Calculated properties

Within BEEF-vdW, Ta4Rh in I4/m is found to have a calculated band gap of 0.00 eV.

Within PBEsol, CuZnHgBSe₄ in I4̄ (+1% strain along the [100] axis, no transverse cell relaxation) is found to have a calculated band gap of 0.24 eV.

Within r²SCAN+rVV10, C₁₄H₂₄CoN₂O₁₅As₄ in C2/c (with the lattice vectors of C₁₄H₂₄CoN₂O₁₅P₄) (remark: doubtful) is found to have a calculated band gap of 1.74 eV.

Al₅P₂AsSb₂ in Cc was studied in HSE06, where its calculated band gap equals 1.55 eV.

Within PBEsol, ZrWO₄ in I4₁/amd is found to have a calculated band gap of 0.00 eV.

Within HSE06, HgZn₅S₅Se in P3m1 is found to have a calculated band gap of 2.11 eV.

Within r2SCAN, TiWMoSe₆ in P3m1 is found to have a calculated band gap of 0.00 eV.

Cd₅Be₃S₇Te in Cm (uniaxially strained by -3% along [010]) was studied in HSE06, where its calculated band gap equals 2.16 eV.

Ti₃Mo₅ in P4/mmm was studied in HSE06, where its calculated band gap equals 0.00 eV.

Within optB88-vdW, GeH₄ in I4̄3m is found to have a calculated band gap of 6.36 eV.

Within DD-r²SCANH, Bi₂O₂Se in I4/mmm is found to have a calculated band gap of 1.24 eV.

Mg₂Cd₄Se₂S₃Te in Cm (+3.6% shear deformation between [100] and [010]) was studied in HSE06, where its calculated band gap equals 1.80 eV.

rhombohedral LaFeO₃ (uniaxially strained by +2% along [112̄0]) was studied in LDA (remark: doubtful: the cells may differ in a second way, such as a distortion that only some of them made, so their differences needn't come from the stated change), where its calculated band gap equals 0.00 eV.

Within HSE06@PBE, GeC in P3m1 is found to have a calculated band gap of 2.67 eV.

Within r2SCAN, Ni₇Ge in P6̄m2 is found to have a calculated band gap of 0.00 eV.

Within HSE06, Fe₃CoSi₄ in R3 ((0001) biaxial strain, ε = +2.4%) is found to have a calculated band gap of 0.00 eV.